Computed values

maricite-type AgMgVO4
functional: r2SCAN shifted to the HSE06 gap
long-wavelength refractive index: 2.11
optical dielectric constant: 4.47
index of refraction at 589 nm: 2.19
Δn (long-wavelength limit): 0.107
birefringence at 589 nm: 0.136
V-number: 20

rhombohedral La2H4Po (R-3m)
functional: r2SCAN shifted to the HSE06 gap
long-wavelength refractive index: 2.77
optical dielectric constant: 7.70
index of refraction at 589 nm: 3.14
Δn (long-wavelength limit): 0.083
birefringence at 589 nm: 0.102
lowest photon energy with direct absorption coefficient α_dir ≥ 1 μm⁻¹: 2.44 eV

trigonal BaMo(AsO4)2 (P-3)
functional: r2SCAN+U shifted to the HSE06 gap
long-wavelength refractive index: 1.92
optical dielectric constant: 3.69
index of refraction at 589 nm: 1.99
Δn (long-wavelength limit): 0.011
birefringence at 589 nm: 0.021
lowest photon energy with direct absorption coefficient α_dir ≥ 1 μm⁻¹: 2.30 eV

monoclinic Na2ZnSnO4 (P2/m)
functional: r2SCAN shifted to the HSE06 gap
long-wavelength refractive index: 1.82
optical dielectric constant: 3.30
index of refraction at 589 nm: 1.85
Δn (long-wavelength limit): 0.076
birefringence at 589 nm: 0.083
V-number: 36